Computed values

r2SCAN run on HgHfPd (P4/nmm), on the lattice of MgHfPd finished: mean distance to the nearest neighbour = 2.795 Å, mean distance from the Hg site to its 14 nearest neighbours = 3.115 Å
HISS run on Ce2O2Te (P-3m1) finished: largest spin moment on one atom = 0.939 μB
PBEsol run on Sc4Se3STe2 (C2) (remark: without LO-TO splitting) finished: highest zone-center phonon frequency = 291 cm⁻¹
AM05 run on CaAgCuSi2 (I-4m2), at 1.5 GPa finished: density of states within about 0.2 eV of the Fermi level = 0.278 states/eV per atom
HSE06 run on LaScIn2O6 (R-3), +1.6% uniaxial strain along [11-20], other dimensions held finished: computed band gap = 4.3 eV
MACE-MPA-0+D3(BJ) (machine-learned potential) run on PH4Br (P4/nmm) finished: volume = 13 Å³ per atom
BEEF-vdW run on AgHg2BS4 (Pmn2_1) finished: volume = 22 Å³ per atom
HSE06+D3 run on Mo2WSe6 (Cm), at 1 GPa finished: longest distance from Se to its first shell of neighbours = 2.507 Å, change in volume = -2.810 %
DD-r2SCANH+SOC run on Bi3GaSe6 (R3m), on the lattice of Bi3InSe6 (remark: doubtful: the k-points may have missed a band edge, or a crossing of bands) finished: computed smallest direct gap = 0.426 eV
r2SCAN+rVV10 run on Zn2WO4 (C2/c) finished: volume = 13 Å³ per atom
r2SCAN run on InGa2B2Bi5 (R3m) finished: lowest optical phonon at the zone centre (negative if imaginary) = 22.67 cm⁻¹
r2SCAN run on IrTiCu6 (P4/mmm) finished: density = 10.28 g/cm³, mean distance to the nearest neighbour = 2.585 Å, lattice constant a = 3.755 Å, lattice constant c = 7.117 Å, mean distance from the Ti site to its 12 nearest neighbours = 2.612 Å
HSE06 run on ZrTi2InB (P4/mmm) finished: computed band gap = 0.0 eV
r2SCAN run on Sn3Ge3Pb2 (R3m) finished: density of states within about 0.4 eV of the Fermi level = 0.125 states/eV per atom
rVV10 run on H6O2ICl (R3m) (remark: doubtful: two programs disagree under rVV10) finished: hole mass (harmonic mean over directions) = 2.041 m_e
PET-OMat-S (machine-learned potential) run on CsRb2InCl6 (R3) (remark: without LO-TO splitting) finished: highest zone-center phonon frequency = 248 cm⁻¹